Calculated properties

Formula & Space group & System & Method & Remark & Result \\
\hline
orthorhombic titanium disilicide (TiSi2) & Fddd & free-standing (010) slab, 0.62 nm thick,, 9-atomic-layer slab, a shortest and c longest, Si termination on both sides, each cut 0.72 Å above the next Ti plane, ordered F overlayer adsorbed on the top side at a coverage of 4.9 atoms nm⁻² & RPBE on rescaled r²SCAN geometries & this method missed its lab check on elements' work functions & average work function of the top and bottom surfaces 5.09 eV \\
W(110) surface carrying 7.1 adsorbed iodine atoms per nm², with no termination before adsorption & - & 0.85 nm² slab cell & r²SCAN+rVV10 & this method missed its lab check on level shifts & vacuum level relative to the Fermi level 3.92 eV; work function change relative to the unmodified surface -1.01 eV \\
tetragonal diplatinum silicide (Pt2Si) & I4/mmm & free-standing (101) slab, 0.66 nm thick,, 6 atomic planes, both surfaces ending in Pt 0.82 Å above the adjacent Si plane as cut & PBEsol on rescaled r²SCAN geometries & this method missed its lab check on elements' work functions & workfunction ϕ 5.00 eV \\
PdSi & Pnma & free-standing 0.45 nm diameter [100] nanowire, 6 atoms per repeat, as Pd3Si3 & RPBE on rescaled r²SCAN geometries & this method missed its lab check on elements' work functions; partly reconstructed from the ideal cut; counted from a Fermi level inside its gap & workfunction ϕ 4.26 eV \\